When a Co-on-Li substitution (site 1 of 2) in BeLi$_2$SiTe$_4$ (space group #82) (site fraction 1/8) is calculated with r²SCAN, the lattice constant a is 6.225 Å, the lattice constant c is 11.20 Å, the mean distance from the doped site to its 4 nearest neighbours is 2.605 Å and the change in volume per atom is -1.539 %. When a vanadium-on-Mo substitution (site 3 of 5) in ordered W$_{0.375}$Mo$_{0.625}$ (space group #25) (site fraction 1/20) is calculated with GGA-PBEsol, the substitution energy is -0.45 eV. We ran r²SCAN on SrGeF (space group #166) and found that its formation energy is -2.38 eV/atom. When the (110) IrRuO$_4$ surface (space group #109) (film 6.7 angstroms in thickness) is calculated with MACE-MPA-0 (machine-learned potential), the surface energy is 1.61 J/m2. We ran r2SCAN+D3(BJ) on a neutral Br monovacancy (next to 1 Cu) in ZrCuBr$_6$ (space group #5) (32-site supercell) and found that its net spin moment of the cell is 3 μB and its largest spin moment on one atom is 0.481 μB. When a Pt-on-Ta substitution (site 1 of 2) in 6R-TaSe$_2$ (space group #160) (site fraction 1/8) is calculated with rVV10, the substitution energy is 1.68 eV. We ran r²SCAN on the (001) Hf$_2$MgS$_4$ surface (space group #12) (film 16.4 angstroms in thickness) and found that its calculated band gap is 0.00 eV. When the (100) orthorhombic BeSiN$_2$ surface (space group #33) (film 12.4 angstroms in thickness) is calculated with WC (remark: doubtful: it includes the strain energy of another functional's geometry), the surface energy is 2.79 J/m2.